Simulation summary

| Compound | Space group | System | Theory | Remark | Result |
|---|---|---|---|---|---|
| trigonal NiCo2Ti2Si4 (11-20) | P-3m1 | 5.7 Å film | LDA | doubtful: it includes the strain energy of another functional's geometry | surface energy per unit area 2.2 J m⁻² |
| KMgSbCl6 | P312 | Ge substituting for Sb, 25% Ge | GGA-PBEsol | - | total spin magnetic moment of the cell 1 Bohr magnetons; largest on-site spin moment 0.274 Bohr magnetons |
| monoclinic BaP3 | C2/m | substitutional Sb impurity at the P site (3-fold site), 1 in 24 | r²SCAN | - | substitution energy E_sub 0.7 eV |
| orthorhombic V3KRb2Cl18 | Imm2 | - | GGA-PBEsol | - | average distance from Rb to its 12 nearest neighbors 3.447 angstrom |